Formula; Case; Method; Remark; Result
hydrogen-passivated Si(100)-2×1 surface with one hydrogen atom on each dimer atom; etch step (*Si)2(*SiH)Si• + Br2(g) → (*Si)2(*SiH)SiBr + Br(g) (the dangling bond taking Br from Br2), 1.18 nm² slab model; HSE06-D3(BJ)//r2SCAN+rVV10 with a CCSD(T) cluster correction; "not checked against measurements; its electronic state is in doubt"; desorption energy of the gas-phase product 0.32 eV
RuO4 adsorbed on hydroxylated rutile SnO2(110), with 4.7 terminal OH and 4.7 bridging OH per nm²; coverage 0.78 per nm², intact; ωB97M-V//r2SCAN+rVV10; "not checked against measurements; depends on the slab's thickness"; ΔE_ads (negative means binding) -0.44 eV